AlAs (F-43m) with Si on 1.56% of the Al sites (3.4×10²⁰ cm⁻³), periodic array of neutral dopants, at the undoped r2SCAN lattice, no spin-orbit coupling by LAK on r2SCAN geometries (remark: not checked against measurements) => Fermi level relative to the conduction band minimum 0.172 eV
Zn2SnO4 (P4122) with Al on 6.25% of the Zn sites (1.5×10²¹ cm⁻³), periodic array of neutral dopants, site beside 6 O, at the undoped r2SCAN lattice, site symmetry 2, no spin-orbit coupling by HSE06 on r2SCAN geometries (remark: not checked against measurements) => Fermi level relative to the conduction band minimum 1.411 eV
2H-CdSe (P6₃mc) with Ga substituting for 2.78% of the Cd, 4.9×10²⁰ cm⁻³, periodic array of neutral dopants, at the undoped r2SCAN+rVV10 lattice, no spin-orbit coupling by r2SCAN (remark: not checked against measurements) => Fermi level relative to the conduction band minimum 1.053 eV
c-BN:Ge (F-43m) with Ge_B on 3.12% of B sites, 2.7×10²¹ cm⁻³, periodic array of neutral dopants, at the undoped r2SCAN lattice, no spin-orbit coupling by HSE06 on r2SCAN geometries (remark: not checked against measurements) => Fermi energy measured from the bottom of the conduction band for rigid filling of the undoped host bands with as many electrons 0.762 eV, DOS at the Fermi level in the rigid-band approximation (undoped host, same electron density) 5.7e+21 per eV per cm³
Si-doped Zn₂SnO₄ (P₄₁₂₂), 6.25% Si_Zn, 1.5×10²¹ cm⁻³, periodic array of neutral dopants, site beside 4 O, at the undoped r2SCAN lattice, site symmetry 2, no spin-orbit coupling by r2SCAN (remark: not checked against measurements; another form is close in energy, and other methods may prefer it) => Fermi level position above the CBM (pristine host, same electron density, compensating jellium) 1.934 eV
Pmc21 MgZnO₂ doped with 2.6×10^21 cm^-3 Al on Mg sites (12.5% substitution), ordered alloy, periodic array of neutral dopants, at the undoped r2SCAN lattice, no spin-orbit coupling by HSE06 on r2SCAN geometries (remark: not checked against measurements) => Fermi level position above the CBM (pristine host, same electron density, compensating jellium) 1.692 eV
cubic SrTiO3 (Pm-3m) with F on 1.23% of the O sites (6.2×10²⁰ cm⁻³), periodic array of neutral dopants, at the undoped r2SCAN lattice, no spin-orbit coupling by TASK on r2SCAN geometries (remark: not checked against measurements; forms that distort the whole host were lower) => Fermi level relative to the conduction band minimum 0.101 eV
Pmc21 MgZnO₂ doped with 1.3×10^21 cm^-3 Cl on O sites (3.12% substitution), ordered alloy, periodic array of neutral dopants, site beside 2 Mg and 2 Zn, at the undoped r2SCAN lattice, site symmetry m, no spin-orbit coupling by LAK on r2SCAN geometries (remark: not checked against measurements; another form is close in energy, and other methods may prefer it) => Fermi energy measured from the bottom of the conduction band for rigid filling of the undoped host bands with as many electrons 1.084 eV, DOS at the Fermi level in the rigid-band approximation (undoped host, same electron density) 2.3e+21 per eV per cm³
P-4m2 Si₃Ge containing P_Si substitutional defects at 3.8×10²⁰ cm⁻³ (1.04% of all Si sites), ordered alloy, periodic array of neutral dopants, site beside 4 Si, at the undoped r2SCAN lattice, site symmetry -42m, no spin-orbit coupling by r2SCAN (remark: not checked against measurements; another form is close in energy, and other methods may prefer it) => Fermi energy measured from the bottom of the conduction band for rigid filling of the undoped host bands with as many electrons 0.299 eV, DOS at the Fermi level in the rigid-band approximation (undoped host, same electron density) 3.1e+21 per eV per cm³
lutetium-doped R3m InGaZnO₄ with a dopant concentration of 1.4×10²¹ cm⁻³ (11.1% of the zinc sites), crystal with Ga and Zn in separate layers, periodic array of neutral dopants, at the undoped r2SCAN lattice, no spin-orbit coupling by TASK on r2SCAN geometries (remark: not checked against measurements) => Fermi energy measured from the bottom of the conduction band for rigid filling of the undoped host bands with as many electrons 1.249 eV, DOS at the Fermi level in the rigid-band approximation (undoped host, same electron density) 2.1e+21 per eV per cm³
c-SrTiO₃:Cl (Pm-3m) with Cl_O on 2.08% of O sites, 1.0×10²¹ cm⁻³, periodic array of neutral dopants, at the undoped r2SCAN lattice, no spin-orbit coupling by LAK on r2SCAN geometries (remark: not checked against measurements; forms that distort the whole host were lower) => Fermi level relative to the conduction band minimum 0.151 eV
cubic ZnS (F-43m) with I on 6.25% of the S sites (1.6×10²¹ cm⁻³), periodic array of neutral dopants, at the undoped r2SCAN lattice, no spin-orbit coupling by TASK on r2SCAN geometries (remark: not checked against measurements; the sampled k-points may miss some valleys) => Fermi level position above the CBM (pristine host, same electron density, compensating jellium) 0.990 eV
As-doped ZnO (P63mc, 2.78% of Zn sites substituted, 1.2×10²¹ cm⁻³), periodic array of neutral dopants, at the undoped r2SCAN lattice, site symmetry m, no spin-orbit coupling by LAK on r2SCAN geometries (remark: not checked against measurements; another form is close in energy, and other methods may prefer it) => Fermi level relative to the conduction band minimum 0.963 eV
2H-CdSe (P6₃mc) with Cl substituting for 2.78% of the Se, 4.9×10²⁰ cm⁻³, periodic array of neutral dopants, at the undoped r2SCAN+rVV10 lattice, no spin-orbit coupling by LAK on r2SCAN geometries (remark: not checked against measurements) => Fermi level relative to the conduction band minimum 0.988 eV
InGaZnO4 (R3m) with Br on 6.25% of the O sites (3.1×10²¹ cm⁻³), crystal with Ga and Zn in separate layers, periodic array of neutral dopants, site beside 1 Ga and 3 Zn, at the undoped r2SCAN lattice, site symmetry 3m, no spin-orbit coupling by LAK on r2SCAN geometries (remark: not checked against measurements; the structure may be peculiar to so small a cell) => Fermi level position above the CBM (pristine host, same electron density, compensating jellium) 1.961 eV
BP:Si (F-43m, N_Si = 6.7×10²⁰ cm⁻³, 1.56% of B sites), periodic array of neutral dopants, at the undoped r2SCAN lattice, no spin-orbit coupling by r2SCAN (remark: not checked against measurements) => Fermi energy measured from the bottom of the conduction band for rigid filling of the undoped host bands with as many electrons 0.193 eV, DOS at the Fermi level in the rigid-band approximation (undoped host, same electron density) 5.2e+21 per eV per cm³
F-43m phase of AlP with Si-for-Al substitution at 6.25% of the Al positions (doping level 1.5×10²¹ cm⁻³), periodic array of neutral dopants, at the undoped r2SCAN lattice, no spin-orbit coupling by TASK on r2SCAN geometries (remark: not checked against measurements) => Fermi energy measured from the bottom of the conduction band for rigid filling of the undoped host bands with as many electrons 0.550 eV, DOS at the Fermi level in the rigid-band approximation (undoped host, same electron density) 5.1e+21 per eV per cm³
cubic BN (F-43m) with Ge on 6.25% of the B sites (5.3×10²¹ cm⁻³), periodic array of neutral dopants, at the undoped r2SCAN lattice, no spin-orbit coupling by TASK on r2SCAN geometries (remark: not checked against measurements; the Fermi level is uncertain) => Fermi level relative to the conduction band minimum 1.218 eV
R3m phase of InGaZnO₄ with bromine impurities occupying 1.56% of the oxygen lattice sites (7.7×10²⁰ per cm³), crystal with Ga and Zn in separate layers, periodic array of neutral dopants, site beside 1 Ga and 3 Zn, at the undoped r2SCAN lattice, no spin-orbit coupling by LAK on r2SCAN geometries (remark: not checked against measurements) => Fermi energy measured from the bottom of the conduction band for rigid filling of the undoped host bands with as many electrons 0.971 eV, DOS at the Fermi level in the rigid-band approximation (undoped host, same electron density) 1.5e+21 per eV per cm³
2H-CdSe (P6₃mc) with Cl substituting for 1.39% of the Se, 2.4×10²⁰ cm⁻³, periodic array of neutral dopants, at the undoped r2SCAN+rVV10 lattice, no spin-orbit coupling by TASK on r2SCAN geometries (remark: not checked against measurements) => Fermi energy measured from the bottom of the conduction band for rigid filling of the undoped host bands with as many electrons 0.683 eV, DOS at the Fermi level in the rigid-band approximation (undoped host, same electron density) 7.1e+20 per eV per cm³
R3m phase of InGaZnO₄ with germanium impurities occupying 4% of the gallium lattice sites (4.9×10²⁰ per cm³), crystal with Ga and Zn in separate layers, periodic array of neutral dopants, at the undoped r2SCAN lattice, no spin-orbit coupling by TASK on r2SCAN geometries (remark: not checked against measurements) => Fermi level position above the CBM (pristine host, same electron density, compensating jellium) 0.718 eV
c-BN:Sn (F-43m) with Sn_B on 3.12% of B sites, 2.7×10²¹ cm⁻³, periodic array of neutral dopants, at the undoped r2SCAN lattice, no spin-orbit coupling by HSE06 on r2SCAN geometries (remark: not checked against measurements) => Fermi level position above the CBM (pristine host, same electron density, compensating jellium) 0.790 eV
BP (F-43m) with Sn on 1.56% of the B sites (6.7×10²⁰ cm⁻³), periodic array of neutral dopants, at the undoped r2SCAN lattice, no spin-orbit coupling by r2SCAN (remark: not checked against measurements) => Fermi energy measured from the bottom of the conduction band for rigid filling of the undoped host bands with as many electrons 0.193 eV, DOS at the Fermi level in the rigid-band approximation (undoped host, same electron density) 5.2e+21 per eV per cm³
P-doped ZnO (P63mc, 2.78% of Zn sites substituted, 1.2×10²¹ cm⁻³), periodic array of neutral dopants, at the undoped r2SCAN lattice, site symmetry m, no spin-orbit coupling by HSE06 on r2SCAN geometries (remark: not checked against measurements; another form is close in energy, and other methods may prefer it) => Fermi energy measured from the bottom of the conduction band for rigid filling of the undoped host bands with as many electrons 1.175 eV, DOS at the Fermi level in the rigid-band approximation (undoped host, same electron density) 1.9e+21 per eV per cm³